GaAlSb2 (I-42d), temperature: 300
functional: Boltzmann equation in the hybrid HSE06
average lattice thermal conductivity at room temperature from the Boltzmann transport equation (HSE06): 45.30 W/mK
HSE06 Boltzmann-transport lattice thermal conductivity κl along the poorest-conducting direction at room temperature: 43.28 W/mK
ratio of maximum to minimum directional lattice thermal conductivity at room temperature from the Boltzmann transport equation with HSE06: 1.07
mean relative phonon linewidth at room temperature (BTE, HSE06): 0.41 %
proportion of lattice thermal conductivity due to interband phonon tunnelling at room temperature (Boltzmann transport, HSE06): 0.36 %

Mg9 Na7 Sr8 (P-3m1, no. 164)
functional: r2SCAN, quasi-harmonic to first order
r²SCAN orientation-averaged coefficient of linear thermal expansion at room temperature: 27.5 10⁻⁶/K
r2SCAN-calculated mean Grüneisen constant at room temperature: 1.21
constant-volume thermal pressure coefficient at room temperature from the r2SCAN functional: 1.38 MPa/K

BeGa2O4 (R-3), temperature: 300
functional: Boltzmann equation in r2SCAN
r2SCAN BTE lattice thermal conductivity at room temperature, averaged over x, y and z: 14.24 W/mK
r2SCAN BTE phonon thermal conductivity κph in the direction of poorest heat conduction at room temperature: 11.63 W/mK
lattice thermal conductivity anisotropy ratio κ_max/κ_min at room temperature (BTE, r2SCAN): 1.67
average phonon linewidth-to-frequency ratio at room temperature from the Boltzmann transport equation with r2SCAN: 0.74 %
wave-like tunneling fraction of the lattice thermal conductivity at room temperature from the Boltzmann transport equation with r2SCAN: 3.97 %

LiZrSe2 (I41/amd), start: r²SCAN
functional: G₀W₀@r2SCAN
Z(EF) from r2SCAN-based G0W0: 0.66
Fermi-level band narrowing in r2SCAN-based single-shot GW: 3 %
r2SCAN+G0W0 occupied QP bandwidth: 1.00 eV

Al8 Ge1 Sc3 (C2/m, no. 12), (001) slab
functional: DFT (r2SCAN)
surface energy γ: 1.1 J/m²

Ag2 Be1 O4 Si1 (P1, no. 1)
functional: DFT (r2SCAN)
ΔEf: -1.9 eV/atom

Bi2As2O5S (P-1)
functional: r2SCAN+D4
total (electronic + ionic) dielectric constant: 23

B3 Cu1 S3 Se1 (C2/m, no. 12)
functional: DFT (r2SCAN)
ΔEf: -0.3 eV/atom

Be2 Ge2 Hf3 Te2 Zr1 (P-6m2, no. 187)
functional: r2SCAN+rVV10
K0: 126 GPa

Sc3SiSe2 (Immm)
functional: DFT-PBEsol
volume: 20 Å³ per atom

Al1 Li2 S4 Sc1 (C2, no. 5)
functional: r2SCAN, of the electrons alone, at long wavelengths
Δn: 0.059
refr. index: 2.436

Ge1 Si5 (P-3m1, no. 164)
functional: r2SCAN+rVV10
crystallographic density Dx: 2.89 g/cm^3
decomposition energy (negative if stable): 5 meV per atom
energy of cohesion: 4.69 eV/atom

InAlSb2 (I-42d)
functional: r2SCAN+rVV10
lowest optical phonon frequency ω_opt(Γ): 48 1/cm
wavenumber of the highest vibrational mode at the Brillouin zone center with TO–LO splitting: 320 1/cm
polar coupling factor 1/ε(∞) − 1/ε(0): 0.0106

Mg2Cu3Si (P63/mmc)
functional: DFT (r2SCAN)
volume: 14 Å³ per atom

Au1 In3 Te5 (C222, no. 21)
functional: r2SCAN+rVV10
lattice thermal conductivity κa at room temperature from r2SCAN BTE calculations: 0.34 W/mK
κL along b at room temperature (r2SCAN, phonon BTE): 0.41 W/mK
c-axis κ_lat at room temperature from first-principles Boltzmann transport (r²SCAN): 0.43 W/mK
thermal-conductivity-weighted median phonon mean free path at room temperature from r2SCAN BTE calculations: 7.3 nm
κL (avg., isotopically pure, 300 K, r2SCAN-BTE): 0.39 W/mK
fractional four-phonon contribution to the inverse lifetime of heat-carrying phonons at room temperature from Boltzmann transport theory at the r2SCAN level: 28.0 %

TlIn2I3 (P-3m1), (10-12) surface
functional: r2SCAN+rVV10
surface energy γ: 0.2 J/m²

calcium zirconium phosphate (CaZr4(PO4)6) (R-3, no. 148)
functional: DFT (r2SCAN)
total magnetic moment per atom: 0.0 μB per atom

O1 Sr1 Te1 Zn1 (P3m1, no. 156), carriers: holes
functional: PBEsol, with the gap widened to HSE06's
electronic part of the relative permittivity after widening the bandgap to that of HSE06: 5.7
static dielectric constant ε0 with a scissor correction to the HSE06 gap: 13.4

Ca1 Sn4 Te5 (Imm2, no. 44), (101) slab
functional: r2SCAN+rVV10
surface energy γ: 0.4 J/m²

Al3 N5 Si1 Zn1 (P1, no. 1)
functional: DFT (r2SCAN)
crystallographic density Dx: 3.92 g/cm^3
decomposition energy (negative if stable): 29 meV per atom
energy of cohesion: 5.42 eV/atom

NaAlTe2 (P-1)
functional: hybrid DFT (HSE06)
calculated minimum direct energy gap: 2.73 eV

HfZrN2 (P63/mmc), (10-11) surface
functional: DFT (r2SCAN)
electron work function: 3.1 eV

Ag1 Ca1 La1 S2 Se1 (Pnma, no. 62)
functional: DFT (r2SCAN)
ΔEf: -1.8 eV/atom

KZrS2 (R-3m)
functional: DFT (r2SCAN)
K0: 61 GPa

manganese tetraboride (MnB4) (Immm, no. 71)
functional: DFT (r2SCAN)
total magnetic moment per atom: 0.0 μB per atom

Ir9 Si5 (P-3m1, no. 164)
functional: anisotropic Eliashberg theory in r2SCAN
anisotropic Eliashberg Tc (r2SCAN): 1.9 K

Ga1 Ge1 N3 Zn1 (C2221, no. 20)
functional: DFT (r2SCAN)
crystallographic density Dx: 6.08 g/cm^3
decomposition energy (negative if stable): 12 meV per atom
energy of cohesion: 4.16 eV/atom

La4Si3 (I-43d), (321) surface
functional: DFT (r2SCAN)
surface energy γ: 1.0 J/m²

ordered Hg0.25Cd0.75 (Pm-3m, no. 221)
functional: DFT (r2SCAN)
calculated band gap Eg: 0.0 eV

Cs8 Mg3 Te16 Zn9 (P2, no. 3)
functional: DFT (r2SCAN)
total magnetic moment per atom: 0.0 μB per atom

Be2(BO3)(OH)·H2O (P1)
functional: r2SCAN, static, by perturbation theory
static Kurtz–Perry effective NLO coefficient dKP: 0.65 pm/V
maximum static SHG coefficient for parallel polarizations: 1.30 pm/V

Mg6 Nb1 O8 (Cmme, no. 67)
functional: DFT (r2SCAN)
shear modulus: 90 GPa
Young's modulus: 229 GPa